The recoil ejection of NH2 from the surface of GaN(10-10), with one NH2 on each top Ga and one H on each top N (kick along the outward normal to the group NH2 as a whole, which has 1 N-Ga bond to the surface and whose N lies 0.73 Å below the highest atom, 0.99 nm² cell at 0 K, one trajectory after a recoil of 4.192 eV) was studied in r2SCAN molecular dynamics, where its maximum substrate atom displacement at the moment of NH2 escape equals 0.51 Å. Within HSE06 on r2SCAN geometries, an O atom (bonded to 1 In and 2 Ga; 2.70 Å from the defect) at an O vacancy with two H 3.5 and 4.1 Å away (charge 0; as two H on metals; the missing O was bonded to 1 In and 2 Ga; the metals nearest to the vacant site are Ga at 2.0 Å, In at 2.0 Å, Ga at 2.3 Å, In at 3.0 Å and In at 3.5 Å) in In-Ga-O in the amorphous phase (In:Ga at. ratio 1:2) (remark: such values missed their lab check; a learned potential made the glass) is found to have a ¹⁷O QCC (C_Q) of 6.86 MHz. Within rev-vdW-DF2, solid Re(C12H21N2)O3 (C12H21N2 has SMILES Cc1c(C(C)(C)C)n[n-]c1C(C)(C)C) (molecular crystal, space group P21/c, 4 formula units per primitive cell) is found to have a calculated density of 1.962 g/cm^3 and a lattice parameter (unique axis) of 9.047 Å. the elementary step RhCl(PF3)2* + Al* → Rh(PF3)2* + AlCl* on Rh(100) was studied in harmonic transition-state theory on r2SCAN+rVV10//rev-vdW-DF2 (remark: the same calculation in rev-vdW-DF2 missed its lab check on barriers; a ligand is bound by another atom than usual; the barrier may be far too high, as the path may not begin at the reactant's lowest pose), where its common logarithm of the rate constant of the back reaction in s⁻¹ per site, at 300 °C and unit coverages equals 1.9. the reaction SiH3CH3* → CH3* + SiH3* on Si-terminated PtSi(011) (axes b < a < c) precovered with 17.7 Pt per nm² (1.58 nm² surface supercell) was studied in RPBE//rev-vdW-DF2 (remark: a bond is so stretched that an adsorbate may be little more than its pieces; only an estimate, as no saddle converged), where its Ea of the reverse step, with the products adsorbed apart as the reference equals 1.99 eV. Within HSE06 hybrid DFT, a dangling bond on a Ge atom back-bonded to three Ge atoms, with F added, near the interface between GeO2 and Ge(001) (in the germanium, 1.5 Å away from interface 2) (remark: one site in one model) is found to have a spin-only total magnetic moment of the supercell, charge state 0 of 0.00 μ_B, a d_min of the F atom (bond to Ge, q = 0) of 1.776 Å and a Q(F) from IAO analysis, charge state 0 of -0.54 e. An ordered monolayer of the sulfonic acid C6H6O3S (R-SO3H → RSO3* + H*, R = phenyl, H* on a surface anion) on adsorbate-free monoclinic ZrO2(-111) surface (packing density 2.25 molecules/nm², 1 per supercell) was studied in rev-vdW-DF2 (remark: this kind of calculation missed its lab check; such changes were mostly too negative), where its surface-dipole contribution to the work function change on coating (vacuum-level step, no band bending) equals -0.14 eV. gaseous AgH (name: silver monohydride) was studied in binary-encounter-Bethe (BEB) theory on G0W0 levels//ωB97X-D3(BJ) (remark: not checked against measurements), where its total electron-impact ionization cross section Q_ion(10 eV) equals 0.168 Å², its total electron-impact ionization cross section Q_ion(12 eV) equals 0.535 Å², its total electron-impact ionization cross section Q_ion(15 eV) equals 1.44 Å², its total electron-impact ionization cross section Q_ion(20 eV) equals 2.91 Å², its total electron-impact ionization cross section Q_ion(30 eV) equals 4.69 Å² and its total electron-impact ionization cross section Q_ion(50 eV) equals 6.04 Å². Within optB88-vdW on rev-vdW-DF2 geometries, an ordered monolayer of the phosphonic acid C11H25O3P (R-PO(OH)2 → RPO3H* + ½ H2, R = undecyl) on bare Ni(111) (3.21 molecules per nm², 1 per cell) (remark: not checked against measurements) is found to have a SAM formation energy per molecule vs the unfunctionalized surface and gas-phase precursor (negative if exothermic) of -2.76 eV. Within r2SCAN+rVV10, one H2 molecule in GeSe2 in the amorphous state (at one cell's bottleneck, in a ring of 11 Ge and 11 Se atoms, centred 2.54 Å from the nearest atom of the undisturbed glass, closest contact H to Se 2.60 Å, at the transition state) (remark: a learned potential made the glass) is found to have a harmonic vibrational frequency of the guest's highest mode with the glass atoms frozen of 4320 cm⁻¹, a 2nd highest harmonic frequency of the guest (host atoms fixed) of 590 cm⁻¹, a 3rd highest harmonic eigenfrequency of the guest with the glass immobilised of 350 cm⁻¹, a 4th highest harmonic normal-mode frequency of the gas species with the glass network fixed of 330 cm⁻¹ and a 5th highest harmonic normal-mode frequency of the gas species with the glass network fixed of 230 cm⁻¹. Interstitial Fe in β-Si3N4 (P63/m) (neutral, 2 unpaired electrons, 1e20 defects/cm³) was studied in HSE06 (partly with r2SCAN force constants) + T-matrix and Boltzmann transport (remark: the same calculation in r2SCAN missed its lab check; leaves out scattering by the defect's spin or reorientation; may not be converged in the phonon mesh; this method makes the pure crystal's conductivity far too high), where its in-plane (⊥ c) lattice thermal conductivity at 300 K equals 86.2 W/m-K and its phonon thermal conductivity parallel to the c-axis at T = 300 K equals 191 W/m-K. Ag at the In position in bixbyite indium oxide (Ia-3) (In site with O coordination number 6 and average bond distance 2.19 Å, supercell moment 1 μB for charge +1, 0 μB for charge 0, metastable atomic arrangement for charge +1) was studied in r2SCAN meta-GGA (remark: this method missed its lab check), where its (1+/0) thermodynamic transition level above the valence band edge equals 0.41 eV and its (1+/0) thermodynamic transition level below the conduction band edge equals 1.26 eV. the SiH3N(CH3)2* → SiH2N(CH3)2* + H* step on Si-terminated TaSi2(10-12) at a CH3O precoverage of 7.9 nm⁻² (1.53 nm² surface supercell) was studied in optB88-vdW//rev-vdW-DF2 (remark: the same calculation in rev-vdW-DF2 missed its lab check on clean surfaces' barriers; the layer has a lower arrangement that the search missed; the surface itself rearranges; counts from the reactant's rearranged layer; the top may be too high, as its layer is in a higher form than the reactant's; the search may have missed a lower arrangement of the layer; may include a further rebuilding of the surface), where its Ea,app (from the gas-phase reactant) equals 0.97 eV. Within ωB97M-V/SMD//B3LYP-D4, Si–Ge bond oxidation in Si(GeH3)(OH)2-GeH3 (SiGe cluster model) by aqueous H2O2 (multistep oxidation in 1 M etchant with 6 extra explicit solvent waters) (remark: this method missed its lab check) is found to have an electronic energy of the pre-reaction complex with respect to the separated reactants of -51.6 kJ mol⁻¹, an electronic energy of the first transition state (Si–O bond formation with hydrogen transfer) with respect to the isolated reactants of 6.0 kJ mol⁻¹, an electronic energy of INT (adduct) relative to infinitely separated reactants of -3.5 kJ mol⁻¹, an electronic energy of the second transition state relative to the separated reactants (Ge-O forms, Si-Ge breaks, O-O breaks and 2 H transfers) of 20.6 kJ/mol and an electronic energy ΔE of the product complex referenced to the free reactants of -524.2 kJ mol⁻¹. Within B3LYP-D4/C-PCM, the aqueous cleavage of the Si-Ge bond of Si(OH)-Ge at a corner of a ten-atom cage cut from silicon and capped with H, as on a (111) face, with Si elsewhere (a cluster model of SiGe) by water (direct reaction in pure water with 3 more waters included explicitly, no intermediate adduct) (remark: this method missed its lab check; ωB97M-V's barriers for Ge and SiGe are far above those from measured etch rates) is found to have an increase in Gibbs energy at 25 °C across the pair of points setting the barrier in ωB97M-V of 82.4 kJ mol⁻¹. the gas-phase ligand exchange Ir(cod)Cp + AlH3 → IrH(cod) + AlH2Cp (cod: 1,5-cyclooctadiene) was studied in PW6B95-D3(BJ)//ωB97X-D3(BJ) (remark: not checked against measurements), where its reaction enthalpy ΔHr (298 K) equals 135.9 kJ mol⁻¹.